Computed values

Formula & Space group & System & Method & a-axis length [angstrom] & Lattice parameter b [angstrom] & Length of lattice vector c [angstrom] & Crystal density [g cm⁻³] & avg. NN distance rNN [angstrom] & Minimum first-shell distance around Zr [angstrom] \\
\hline
orthorhombic Mo2W2ZrHf & No. 44 & under biaxial strain of +0.75% in the (001) plane & DFT-PBEsol & 5.345 & 5.394 & 7.474 & 12.78 & 2.810 & 3.104 \\